Computed values

optB86b-vdW gives YV6Sn6 (space group P6/mmm) a density of states within about 0.4 eV of the Fermi energy of 0.664 states/eV per atom.
GGA-PBEsol gives a niobium-for-vanadium substitution in MAX-phase V2GaC (1 in 16) a density of states within about 0.4 eV of the Fermi energy of 0.556 states/eV per atom.
GGA-PBEsol gives a neutral silver vacancy in BaAgGa6 (space group P4/mmm) (32-atom cell) (remark: doubtful: the average over energy may be far from the value at the Fermi level itself, and can even change the other way) a density of states within about 0.4 eV of the Fermi energy of 0.304 states/eV per atom.
r²SCAN gives a neutral carbon vacancy (site 2 of 3) in TiNb3C3 (space group R3m) (28-atom cell) a density of states within about 0.4 eV of the Fermi energy of 0.451 states/eV per atom.
HSE predicts that CuO (space group P42/mmc) has a density of states within about 0.4 eV of the Fermi energy of 0.382 states/eV per atom.
GGA-PBEsol predicts that Ta3W2N5 (space group P-6m2) has a density of states within about 0.4 eV of the Fermi energy of 0.359 states/eV per atom.
GGA-PBEsol predicts that Sn substituting for Ga in Mo2Ga2C (space group P63/mmc) (1 in 16) has a density of states within about 0.4 eV of the Fermi energy of 0.422 states/eV per atom.
optPBE-vdW predicts that a cobalt-for-palladium substitution (site 4 of 5) in ScZr3Pd12 (space group P4/mmm) (1 in 24) has a density of states within about 0.4 eV of the Fermi energy of 0.253 states/eV per atom, a spin polarization around the Fermi energy of -38.99 %, a total spin magnetic moment of the cell of 0.722 Bohr magnetons and a largest local spin magnetic moment μ_spin of 0.882 Bohr magnetons.
MS2 gives Si4C3Ge (space group Amm2) a density of states within about 0.4 eV of the Fermi energy of 0.101 states/eV per atom.
HSE gives a neutral boron-on-nitrogen antisite in Ti2BN (space group Cmcm) (32-atom cell) a density of states within about 0.4 eV of the Fermi energy of 0.250 states/eV per atom.
WC gives BaSr3Pd (space group Pm-3m) a density of states within about 0.4 eV of the Fermi energy of 0.869 states/eV per atom.
GGA-PBEsol gives a neutral hydrogen interstitial in Ag2CuSnTe4 (space group I-42m) (32-atom cell) a density of states within about 0.4 eV of the Fermi energy of 0.351 states/eV per atom.
r²SCAN predicts that a tantalum-for-nickel substitution in rhombohedral Ni3C (1 in 24) has a density of states within about 0.4 eV of the Fermi energy of 0.561 states/eV per atom.
HSE gives VWIrRh5 (space group Amm2) a density of states within about 0.4 eV of the Fermi energy of 0.471 states/eV per atom, an arithmetic mean of the Voigt and Reuss shear moduli of 166.1 GPa, an E_Hill of 425.9 GPa, a highest Γ-point phonon frequency of the simulation cell of 259.3 cm⁻¹, a mixing energy relative to W2IrRh5 and V2IrRh5 in the Amm2 structure of -5.310 meV atom⁻¹ and a Poisson's ratio (Voigt–Reuss–Hill average) of 0.282.
AM05 predicts that SrAu3Zn2 (space group P6/mmm) has a density of states within about 0.4 eV of the Fermi energy of 0.405 states/eV per atom.
r²SCAN predicts that TiV2Pt9 (space group P4/mmm) has a density of states within about 0.4 eV of the Fermi energy of 0.711 states/eV per atom, a spin polarization around the Fermi energy of 50.54 % and a largest local spin magnetic moment μ_spin of 1.818 Bohr magnetons.